When H_i near the a-HfO2/a-InGaZnO4 interface (a-HfO2, 3.3 Å from interface 2, 1 O (q = +1) or 1 Hf + 1 In (q = -1) neighbors, E_F at a-InGaZnO4 VBM, chemical potential from the H2 molecule) is calculated with HISS (remark: one site in one model; not checked against measurements), the formation energy (q = +1) is -3.73 eV.

We ran transition-state theory on r2SCAN+rVV10 on the reaction [C7H18NO2Si]* + Ru(tmm)(CO)3 → [C7H18NO2Si]Ru(tmm)(CO)2* + CO (Ru(tmm)(CO)3 = tricarbonyl(trimethylenemethane)ruthenium) at a full inhibitor layer of (3-aminopropyl)triethoxysilane (bound by APTES + H* → SiC7H18NO2* + C2H6O; 1.4 per nm²) on non-crystalline SiO2 with 4.1 surface OH groups per square nanometer (lateral cell area 1.45 nm², under 10 Pa of gas) (remark: not checked against measurements; an unconfirmed saddle; one patch of a glass that a learned potential made; other bonds change too; the slab has a lower form; with estimated vibrations) and found that its log₁₀ of the net reaction rate per surface site (s⁻¹) at 150 °C, side reactions ignored is -14.6, its log₁₀ of the net reaction rate per surface site (s⁻¹) at 250 °C, side reactions ignored is -12.1 and its log₁₀ of the net reaction rate per surface site (s⁻¹) at 350 °C, side reactions ignored is -10.4.